First-principles data

| Compound | Case | Method | Remark | Result |
|---|---|---|---|---|
| the gas-phase dissociation ScMe3⁺ → ScMe2⁺ + CH3 | - | ωB97M-V//ωB97X-D3(BJ) | not checked against measurements | energy of dissociation at 0 K 0.77 eV |
| bare W(110) | reaction MoCl5 → MoCl4* + Cl* at a full inhibitor layer of 1-hexyne (bound by BuCCH → C6H9* + ½ H2; 5.4 per nm²), 1.48 nm² cell | r2SCAN+rVV10 | an unconfirmed saddle | reacting Mo–Cl bond distance at the saddle point 3.78 Å; reacting Mo–W bond distance at the saddle point 3.84 Å; reacting Cl–W bond distance at the saddle point 3.49 Å |